| Compound | Space group | Case | Method | Remark | Axial ⁹¹Zr hyperfine coupling b (A∥ = a + 2b) [MHz] |
|---|---|---|---|---|---|
| monoclinic zirconia | - | nitrogen–tantalum complex (N_O–Ta_Zr), charge -1, spin 1/2, on the O site with 4 Zr at a mean 2.21 Å, about C1 symmetry, nucleus: Zr with 6 O at 2.08 to 2.29 Å and 1 N at 2.12 Å, 3.93 Å from the atom with the most spin | DD-PBE0 on HSE06 geometries | hardly checked against measurements for such a metal; the isotropic part lacks core polarization | -1.14 |
| HfZrO4 | Pc | La on Zr's site next to Ti on Hf's site, polar orthorhombic phase, Hf and Zr in alternate (001) planes, charge -2, spin 1/2, about C1 symmetry, nucleus: Zr with 7 O at 2.05 to 2.26 Å, 3.47 Å from the atom with the most spin | DD-PBE0 on HSE06 geometries | hardly checked against measurements for such a metal; the isotropic part lacks core polarization | -0.23 |
| wurtzite AlN | P63mc | B on Al's site next to Zr on Al's site, charge -1, spin 1, about Cs symmetry, nucleus: Zr with 5 N at 2.13 to 2.60 Å, part of the defect and with the most spin | DD-PBE0 on HSE06 geometries | hardly checked against measurements for such a metal; sensitive to the k-mesh; the orbital term is left out, and may be large; the isotropic part lacks core polarization | 6.28 |
| monoclinic hafnium oxide | - | zirconium–oxygen complex (Zr_Hf–O_i), charge -1, spin 1/2, about C1 symmetry, nucleus: Zr with 8 O at 2.06 to 2.38 Å, part of the defect, 2.35 Å from the atom with the most spin | PBEsol on HSE06 geometries | this charge is never the stable one; the isotropic part lacks core polarization | -0.36 |
| zircon (ZrSiO4) | - | zirconium-site vacancy (V_Zr), charge -1, spin 1/2, about C1 symmetry, nucleus: Zr with 8 O at 2.11 to 2.29 Å, 4.22 Å from the atom with the most spin | PBEsol on HSE06 geometries | this charge is never the stable one; the state is in doubt; the isotropic part lacks core polarization | -0.19 |
| bixbyite In2O3 | Ia-3 | Zn on In's site next to Zr on In's site, charge +1, spin 1/2, on the In site with 6 O at a mean 2.19 Å and the In site with 6 O at a mean 2.19 Å, about C1 symmetry, nucleus: Zr with 6 O at 2.06 to 2.19 Å, part of the defect, 6.17 Å from the atom with the most spin | HSE06 | the isotropic part lacks core polarization | -0.07 |